Calculated properties

With LDA on r2SCAN+rVV10 geometries, we obtain for a free-standing (001) slab of polar orthorhombic (Pca21) ZrO2 with 6 cation layers (polar axis c, 1×2 cell, with 2 × (OH⁻ added on the positive face and H⁺ added on the negative face), doped with 1 Ge for Zr per 53 Å² cell, dopants in the middle layers) (remark: not checked against measurements) a Ge solution energy with rutile GeO2 as reactant and monoclinic ZrO2 as product of 0.826 eV per Ge. With PBEsol on r2SCAN+rVV10 geometries, we obtain for a substrate-free Hf0.5Zr0.5O2 film 6 cation layers thick, cut parallel to the (101) plane of the tetragonal P42/nmc crystal (indexed on a 3.6 × 3.6 × 5.2 Å cell, Hf and Zr in alternate planes, bare, doped with 1 Ge for Hf per 45 Å² cell, dopants in the middle layers) (remark: not checked against measurements) a Ge solution energy with rutile GeO2 as reactant and monoclinic HfO2 as product of 0.045 eV per Ge and a vacuum-level step change abs(ΔE_vac(doped) − ΔE_vac(undoped)) of 0.03 eV.